formula; space group; method; modulus of elasticity in shear [GPa]; Young's modulus (Y) [GPa]
ordered InGa₀.₅Al₀.₅O₃; P6̄m2; r2SCAN; 90; 235